Computed values

formula & symmetry & system & functional & remark & result \\
\hline
tetragonal Y5Al3C4 & P4/mbm & (1 0 0) facet, outermost layer Y, subsurface YAl & r2SCAN & - & E_vac − E_F 3.9 eV \\
orthorhombic AuV2S4 & Imm2 & (0 3 1) facet, outermost layer V, subsurface S and Au & r2SCAN & - & E_vac − E_F 5.2 eV \\
ternary skutterudite Rh2Ge3Se3 & - & Sb at the Se position, Wyckoff position 18f (0.02, 0.19, 0.33) & r2SCAN with HSE06 band edges & - & (0/−) defect level above the top of the valence band 0.01 eV; (0/−) defect level below the bottom of the conduction band 0.96 eV \\
rutile GeO2 & P42/mnm & N on O's site next to N on O's site & HSE06 & shallow levels aren't counted & lowest charge at which the defect is stable -2 e \\
CaCu5-type SrCu5 & - & neutral missing Sr atom, Sr-rich & r2SCAN & - & energy of formation 2.3 eV \\
orthorhombic AgNiSbS3 & P212121 & missing Sb atom & r2SCAN with HSE06 band edges & - & (+/−) defect level above the top of the valence band 0.43 eV; (+/−) defect level below the bottom of the conduction band 1.29 eV; (−/2−) defect level above the top of the valence band 1.47 eV; (−/2−) defect level below the bottom of the conduction band 0.26 eV; (2−/3−) defect level above the top of the valence band 1.47 eV; (2−/3−) defect level below the bottom of the conduction band 0.25 eV \\
chalcopyrite CdGeP2 & I-42d & P on Cd's site & r2SCAN with HSE06 band edges & - & (2+/+) defect level above the top of the valence band 0.17 eV; (2+/+) defect level below the bottom of the conduction band 1.50 eV; (+/0) defect level above the top of the valence band 0.86 eV; (+/0) defect level below the bottom of the conduction band 0.81 eV; (0/−) defect level above the top of the valence band 1.12 eV; (0/−) defect level below the bottom of the conduction band 0.54 eV \\
α-BaHf(PO4)2 & - & (1 1 -2) facet, outermost layer O, subsurface O, O and PO, from the bulk band edges & HSE06 & - & conduction band minimum below the vacuum level 1.9 eV \\
rutile SnO2 & P42/mnm & Ga on Sn's site, in the growth that favours it most & r2SCAN with HSE06 band edges & further charges may be stable & defect formation energy ΔH_D,q (q = +1, E_F = E_V) 2.16 eV; defect formation energy ΔH_D,q (q = 0, E_F = E_V) 2.14 eV; defect formation energy ΔH_D,q (q = -1, E_F = E_V) 3.06 eV \\
cubic RhSbSe & P213 & F at the Se position & r2SCAN with HSE06 band edges & further charges may be stable & (+/0) defect level above the top of the valence band 1.14 eV; (+/0) defect level below the bottom of the conduction band 0.05 eV \\
rutile magnesium difluoride & - & Cu in an interstitial position & r2SCAN with HSE06 band edges & - & number of unpaired electrons per defect of charge +3 2; number of unpaired electrons per defect of charge +2 1; number of unpaired electrons per defect of charge +1 0.00; number of unpaired electrons per defect of charge 0 1; number of unpaired electrons per defect of charge -1 0.00 \\
B2 iron rhodium & Pm-3m & (1 1 1) facet, outermost layer Rh, subsurface Fe & r2SCAN & - & E_vac − E_F 4.6 eV \\
La2Rh3Sn5 & Ibam & dilute Cu solute & r2SCAN & it replaces Rh & enthalpy of solution at saturation -0.05 eV; ΔV 1.0 Å³ per solute atom \\
monoclinic BaB2S4 & Cc & neutral missing B atom, lattice site 4a (0.31 0.13 0.59), μ_B at the B-rich limit & r2SCAN & - & energy of formation 3.1 eV \\
hexagonal trilithium phosphide & P63/mmc & P self-interstitial & r2SCAN with HSE06 band edges & further charges may be stable & (3+/+) defect level above the top of the valence band 0.41 eV; (3+/+) defect level below the bottom of the conduction band 0.89 eV; (+/0) defect level above the top of the valence band 0.60 eV; (+/0) defect level below the bottom of the conduction band 0.70 eV; (0/−) defect level above the top of the valence band 0.65 eV; (0/−) defect level below the bottom of the conduction band 0.65 eV \\
Y6In2C & Fm-3m & (110) surface, ending in half a plane of Y over Y2In2C & r2SCAN & - & direction-averaged surface stress (tensile positive) 0.9 N/m \\